Simulation summary

When cubic LiFe5O8 (F-43m, cubic) (compare: structure) is calculated with PBEsol against the same structure, the PBEsol energy relative to the lower-energy structure in its trial report is 35 meV per atom. When BN (F-43m) (compare: structure) is calculated with PBEsol against the same structure, the PBEsol energy relative to the lower-energy structure in its trial report is -29 meV per atom.